Calculated properties

MACE-MPA-0 (machine-learned potential) gives cubic La4AsN3 (space group #221) a shear modulus (Hill average) of 55.86 GPa, a Young's modulus (Hill average) of 140.4 GPa, a highest zone-centre vibration of the computed cell of 257.5 cm⁻¹, a Poisson's ratio (Hill average) of 0.256, a longitudinal speed of sound in a polycrystal of 5.129 km/s and a transverse speed of sound in a polycrystal of 2.936 km/s. EAM (force field) gives monoclinic Fe2Pt3Ni4 (space group #12) a shear modulus (Hill average) of 53.38 GPa, a Young's modulus (Hill average) of 146.7 GPa, a highest zone-centre vibration of the computed cell of 264.0 cm⁻¹, a Poisson's ratio (Hill average) of 0.374, a longitudinal speed of sound in a polycrystal of 4.293 km/s and a transverse speed of sound in a polycrystal of 1.923 km/s. SevenNet-l3i5+D3(BJ) (machine-learned potential) predicts that tetragonal Be2SnGeP4 (space group #82) has a shear modulus (Hill average) of 37.45 GPa, a Young's modulus (Hill average) of 97.21 GPa, an elastic constant C11 of 111.2 GPa, an elastic constant C12 of 59.63 GPa, an elastic constant C13 of 65.01 GPa and an elastic constant C33 of 121.0 GPa. GGA-PBEsol gives tetragonal Ga3Al2As2Sb3 (space group #119) a shear modulus (Hill average) of 33.55 GPa, a Young's modulus (Hill average) of 84.54 GPa, an elastic constant C11 of 110.5 GPa, an elastic constant C12 of 23.10 GPa and an elastic constant C13 of 43.04 GPa.